GGA-PBEsol gives orthorhombic NiFe2MnB2 (Fmm2) a magnetic moment per atom of 0.91 μ_B/atom. GGA-PBEsol predicts that cubic FeMn (Pm-3m) (uniaxial ε_[111] = +3%, ε⊥ = 0) has a magnetic moment per atom of 1.56 μ_B/atom. r²SCAN predicts that rutile CrO2 (P42/mnm) (remark: not the ground state) has a magnetic moment per atom of 0.00 μ_B/atom. When it is measured, the saturation moment per atom is 0.677 μB (0 K). WC gives orthorhombic NiPdPtFe (Pmmm) (-2.4% (010) biaxial strain) a magnetic moment per atom of 1.17 μ_B/atom. PBE+U predicts that rhombohedral TiSnMn2O6 (R3) has a magnetic moment per atom of 0.00 μ_B/atom. r²SCAN gives Fe2NiO3 (C2/m) a magnetic moment per atom of 0.00 μ_B/atom. AM05 gives rhombohedral RuLaCa2O6 (R-3) a magnetic moment per atom of 0.30 μ_B/atom. r²SCAN gives monoclinic NbMnO4 (P2/c) (remark: not the ground state) a magnetic moment per atom of 0.67 μ_B/atom. PBE+U predicts that hexagonal Cu3Gd3Sr4 (P63mc) has a magnetic moment per atom of 2.38 μ_B/atom. GGA-PBE predicts that orthorhombic CoFeB (Fmmm) (+1.6% (100) biaxial strain) has a magnetic moment per atom of 1.04 μ_B/atom. HSE gives orthorhombic ordered Hf0.25Zr0.5Ti0.25S2 (Pmm2) a magnetic moment per atom of 0.01 μ_B/atom. rSCAN predicts that Fe5Pd2PtNi2 (P4mm) (on the lattice of Fe5Co2PtNi2) has a magnetic moment per atom of 1.78 μ_B/atom. GGA-PBE predicts that hexagonal Co9Fe (P-6m2) (P = 1.5 GPa) has a magnetic moment per atom of 1.65 μ_B/atom. LDA gives HfTi2TaO8 (Cmmm) a magnetic moment per atom of 0.00 μ_B/atom. vdW-DF-cx predicts that tetragonal ReK2F4Cl2 (P4/mmm) (P = 6 GPa) has a magnetic moment per atom of 0.28 μ_B/atom. LDA predicts that a sheet of ordered VS0.25Se0.25Te1.5 has a magnetic moment per atom of 0.08 μ_B/atom. GGA-PBE gives hexagonal SnFe6As (P-6m2) (-1% (0001) biaxial strain) a magnetic moment per atom of 1.78 μ_B/atom. r²SCAN gives orthorhombic Fe6Rb2O7 (Pnnm) a magnetic moment per atom of 0.00 μ_B/atom. GGA-PBEsol predicts that IrCuF8 (Imm2) (-1.5% uniaxial strain along [100]) has a magnetic moment per atom of 0.20 μ_B/atom. GGA-PBEsol predicts that orthorhombic VMnBa2O6 (Pmm2) (-1.5% (001) biaxial strain) has a magnetic moment per atom of 0.33 μ_B/atom. GGA-PBE predicts that Mg2Cu2SiGeO8 (Imm2) has a magnetic moment per atom of 0.14 μ_B/atom. GGA-PBE predicts that elpasolite CrNaK2F6 has a magnetic moment per atom of 0.30 μ_B/atom. r²SCAN gives trigonal Ni3CuFe8 (P-3m1) a magnetic moment per atom of 2.07 μ_B/atom. r²SCAN predicts that triclinic CrIr3Sr4O12 (P-1) has a magnetic moment per atom of 0.25 μ_B/atom.